Computed values

AgMn3Cr8S16 (R3m) / r2SCAN (remark: metallic, and in good metals electrons carry most of the heat) / bulk-to-shear modulus ratio: 3.05 / longitudinal wave velocity: 5.80 km s⁻¹ / S-wave velocity V_S: 2.77 km s⁻¹ / average speed of sound: 3.12 km s⁻¹ / θ_D: 351 K / theoretical minimum κ_L: 0.90 W/m·K
SrAg6Al4 (P-6m2, #187) / r2SCAN / N_4d(E_F) of Sr in states/(eV·Sr atom): 0.71 / N_4d(E_F) of Ag in states/(eV·Ag atom): 0.069 / N_3p(E_F) of Al in states/(eV·Al atom): 0.50
TiCoPdSn (F-43m, #216) / r2SCAN / density of states at the Fermi level: 0.49 per eV per atom
Ca3Ir2C (C2/c, #15) / r2SCAN / nearest-neighbour Ir–C distance: 1.88 Å / nearest-neighbour Ca–C distance: 2.67 Å